Computed values

Formula	Space group	System	Theory	Result
CaZn₄Al₂	I4/mmm	(101) surface plane, 12.3 Å thin film	GGA-PBEsol	workfunction 4.44 eV
Al₆PAsSb₄	P1	point defect Pᵢ×, 48-atom supercell, elemental reference states	r²SCAN	formation enthalpy 1.98 eV